MgTa2N (P63/mmc) | r2SCAN | volume: 15.0 A^3/atom
tetragonal CsTi2OTe2 (P4/mmm, #123) | r2SCAN | volume: 25.8 A^3/atom
orthorhombic W42Tc6Si11 (Pmm2, #25) | r2SCAN | volume: 15.2 A^3/atom
trigonal U2CN2 (P-3m1, #164) | r2SCAN | volume: 13.9 A^3/atom
orthorhombic Cs2In2SiP4 (Ibam, #72) | r2SCAN+rVV10 | volume: 28.4 A^3/atom
monoclinic bismuth(II) oxide (BiO) (C2/m, #12) | r2SCAN+rVV10 | volume: 22.9 A^3/atom
rhombohedral CePmN2 (R-3m, #166) | r2SCAN | volume: 16.4 A^3/atom
cubic ordered Hf0.25Zr0.75C (Pm-3m, #221) | PBEsol | volume: 12.6 A^3/atom